We ran r²SCAN on Rh1 Sn2 Y6 (space group P-62m, #189) and found that its mean atoms-in-molecules (AIM) charge on Y is 1.33 e, its mean atoms-in-molecules (AIM) charge on Rh is -3.27 e and its mean atoms-in-molecules (AIM) charge on Sn is -2.35 e.
We ran r²SCAN on Co1 Hf1 P1 (space group Pnma, #62) and found that its interband imaginary permittivity ε″ at 0.5 eV is 28, its interband imaginary permittivity ε″ at 0.75 eV is 26, its interband imaginary permittivity ε″ at 1 eV is 28, its interband imaginary permittivity ε″ at 1.25 eV is 34, its interband imaginary permittivity ε″ at 1.5 eV is 30 and its interband imaginary permittivity ε″ at 2 eV is 24.